DFT results

When P-for-Zr substitution in amorphous Zr41Si11N48 (site-averaged) is calculated with r2SCAN (remark: not checked against measurements; a learned potential made the glass; some hops differ from the host atom's; some hops don't start from their lowest state; sites were chosen for an easy hop of the host's atom), the binding energy to a neighboring Zr vacancy (positive = attractive) is 0.10 eV and the relative activation energy for vacancy hopping vs Zr (barrier difference less binding) is -1.02 eV. We ran PBEsol on r²SCAN geometries on Pd-for-Zr substitution in amorphous Ni50Zr50 (site-averaged) (remark: not checked against measurements; a learned potential made the glass; only 1 site gave a value; sites were chosen for an easy hop of the host's atom) and found that its binding energy to a neighboring Zr vacancy (positive = attractive) is -0.27 eV and its E_m (hop into adjacent Zr vacancy) is 0.53 eV. When K-for-Zr substitution in amorphous ZrB2 (site-averaged) is calculated with r2SCAN (remark: not checked against measurements; a learned potential made the glass; sites were chosen for an easy hop of the host's atom), the binding energy to a neighboring Zr vacancy (positive = attractive) is 0.51 eV. We ran RPBE on r²SCAN geometries on Hf-for-Zr substitution in amorphous Ni50Zr50 (site-averaged) (remark: not checked against measurements; a learned potential made the glass; only 2 sites gave a value; sites were chosen for an easy hop of the host's atom) and found that its binding energy to a neighboring Zr vacancy (positive = attractive) is -0.04 eV and its E_m (hop into adjacent Zr vacancy) is 0.21 eV.